DFT results

Task: estimate the r²SCAN result for K2LiBP2 (C2/m).
Answer: mean atomic volume 24.6 Å³/atom

Task: estimate the HSE result for the (0001) surface of Pt2ZnGe2 (P-3m1) (10.3 Å thin film).
Answer: computed energy band gap 0.00 eV

Q: What does MACE-MPA-0 (machine-learned potential) give for the neutral point defect Ga_Zr in LaZr2Ga2 (I4/mmm) (relative to the pure elements, supercell of 25 atoms)?
A: The ΔE_f is -0.64 eV.

Q: What does r²SCAN give for P substituting for N (site 2 of 2) in Ti4InN3 (P63/mmc) (16.7% P)?
A: The unit-cell edge length a is 3.081 Å, the lattice constant c is 24.45 Å, the avg. dopant–NN distance (6 neighbors) is 2.393 Å and the atomic volume change ΔΩ/Ω_0 is 6.407 %.

Q: What does GGA-PBEsol give for the (100) surface of ZrRuAl (Cmcm) (8.2 Å thin film)?
A: The surface energy is 2.12 J/m².

Task: estimate the HSE result for the point defect Ni_Co in zinc cobaltite (I41/amd) (1 in every 8 substituted) (remark: doubtful: it includes the strain energy of another functional's geometry).
Answer: substitution energy E_sub 1.19 eV

Q: What does GGA-PBEsol give for a neutral Cu vacancy (10-fold site) in La2Cu6P3 (P31m) (33-atom cell, from the pure elements)?
A: The ΔE_f is 0.72 eV.

Task: estimate the PET-OMat-S (machine-learned potential) result for Ta3Mo2Fe (P4/mmm).
Answer: K_0 216 GPa